{"compound": "Y5Ir2", "system": "(001) film, about 7 Å thick, with Co for the outermost Ir", "method": "HSE12+SOC", "calculated VBM–CBM gap [eV]": 0.00}
{"compound": "TiMo3Se8", "space_group": "P-6m2", "system": "As_Se center (site 2 of 4), 1 in every 24 substituted", "method": "GFN1-xTB (tight binding)", "DOS near EF (about ±0.4 eV) [states/eV per atom]": 0.446}
{"compound": "LuBiO4", "space_group": "C2/c", "method": "r2SCAN+D4", "ΔHf [eV/atom]": -2.24}
{"compound": "Ta2Si", "space_group": "I4/mcm", "system": "Co substituting for Ta, 1 in 16", "method": "r2SCAN meta-GGA", "a-axis lattice constant [angstrom]": 6.132, "c lattice constant [angstrom]": 5.025, "mean dopant-site bond length (CN = 15) [angstrom]": 2.983, "relative change in volume per atom [%]": -1.647}
{"compound": "Ba2YSnO6", "space_group": "Fm-3m", "method": "HISS", "Poisson's ratio (Voigt–Reuss–Hill average)": 0.305}
{"compound": "Hf3TiC2N2", "space_group": "C2/m", "system": "Vac_Hf⁰ center (site 3 of 4), supercell of 48 atoms", "method": "HSE06 hybrid DFT", "DOS near EF (about ±0.4 eV) [states/eV per atom]": 0.184}
{"compound": "Ag2GeSiTe4", "space_group": "Fmm2", "method": "r2SCAN meta-GGA", "a-axis lattice constant [angstrom]": 8.272, "unit-cell edge length b [angstrom]": 9.856, "c lattice constant [angstrom]": 12.08}
{"compound": "Zr2Pt2Ga", "space_group": "C2/c", "system": "(010) slab, thickness t = 5.6 Å", "method": "HSE12", "DOS near EF (about ±0.2 eV) [states/eV per atom]": 0.466}
{"compound": "Nb3Te4", "space_group": "P63/m", "system": "Sc_Nb center, 8.33% Sc-doped", "method": "r2SCAN meta-GGA", "a-axis lattice constant [angstrom]": 10.88, "c lattice constant [angstrom]": 3.726, "mean dopant-site bond length (CN = 8) [angstrom]": 3.031, "relative change in volume per atom [%]": 2.059}
{"compound": "Mg2ScZn", "space_group": "P4mm", "system": "Al_Zn center, 1 in every 8 substituted", "method": "optB88-vdW", "DOS near EF (about ±0.4 eV) [states/eV per atom]": 0.692}
{"compound": "GaAl4As4Sb", "space_group": "I-4m2", "system": "(100) slab, thickness t = 8.2 Å", "method": "SCAN+rVV10", "remark": "doubtful: it includes the strain energy of another functional's geometry", "E_surf [J/m²]": 0.86}
{"compound": "IrPdSi2", "space_group": "Pmc21", "method": "r2SCAN meta-GGA", "average volume per atom [Å³/atom]": 14.5}
{"compound": "MgGa2Se2Te2", "space_group": "C2", "system": "In_Mg center, 1 in every 5 substituted", "method": "r2SCAN meta-GGA", "a-axis lattice constant [angstrom]": 8.492, "unit-cell edge length b [angstrom]": 11.20, "c lattice constant [angstrom]": 5.985, "mean dopant-site bond length (CN = 4) [angstrom]": 2.844, "relative change in volume per atom [%]": 1.388}
{"compound": "Ru2ZnO6", "space_group": "P42/mnm", "system": "Mo_Ru center, 1 in every 8 substituted", "method": "DFT-LDA", "remark": "doubtful: it includes the strain energy of another functional's geometry", "substitution energy E_sub [eV]": -3.49}
{"compound": "Rb2CdPb", "space_group": "Cmcm", "system": "neutral Rb vacancy, 32-atom cell", "method": "DFT-LDA", "remark": "doubtful: the moment doesn't fit the electron count, so bands are partly filled on this k-mesh", "total magnetization of the cell [Bohr magnetons]": 0.698, "maximum spin magnetic moment on a single atom [Bohr magnetons]": 0.268}
{"compound": "Ag3Cu", "space_group": "R-3m", "method": "DFT (PBEsol)", "compression modulus [GPa]": 127}